Calculated properties

substitutional Ta on a top-layer N site of the TiN(100) surface (Ta relaxes off the site) was studied in rev-vdW-DF2, where its Ta height above the topmost atoms of the clean surface equals 1.26 Å, its off-center displacement of Ta equals 1.26 Å, its r(Ta–nearest Ti) equals 2.60 Å, its net Bader charge of Ta equals -0.65 e and its Δr_max (host atoms) equals 0.10 Å.